DFT results

r2SCAN with HSE06 band edges gives a B interstitial (B_i) in MgB2C2 in Cmce (remark: further charges may be stable) an ε(-/2-) − Ev of 1.75 eV and an Ec − ε(-/2-) of 0.14 eV. DFT-HSE06 gives Ga on Ge's site in TlAlGeS3 in P21/m (remark: further charges may be stable) an ε(+/-) − Ev of 0.42 eV and an Ec − ε(+/-) of 0.69 eV. r2SCAN with HSE06 band edges gives Cr on V's site in LaV3O9 in P21/m (site 4f at 0.44 0.57 0.3, in the growth that favours it most) an E_f(q = +1, EF = E_VBM) of -0.65 eV, an E_f(q = 0, EF = E_VBM) of 1.40 eV and an E_f(q = -1, EF = E_VBM) of 4.55 eV. r2SCAN + spin-orbit coupling gives zirconium cobalt germanide (Zr4CoGe) in P4/mcc a MCA constant of -0.76 MJ/m³ and a magnetocrystalline anisotropy (MCA) of -0.55 meV per magnetic atom. DFT-r2SCAN gives Ni2PtCu intermetallic in I-4m2 a zz component of the Pt electric-field-gradient tensor in its principal axis system of 0.79 ×10²¹ V/m² and an electric field gradient asymmetry η at the platinum nucleus of 0.00. DFT-r2SCAN predicts that BaMg4Ag2Au intermetallic in R-3m has a zz component of the Ag electric-field-gradient tensor in its principal axis system of -1.64 ×10²¹ V/m². DFT-r2SCAN predicts that Ca2SnN in P21/m has a net magnetization of 0.00 μ_B/atom. r2SCAN+U+rVV10 predicts that Fe(CF3SO3)2·6H2O in P-1 has a magnetisation μ0M of 0.13 T.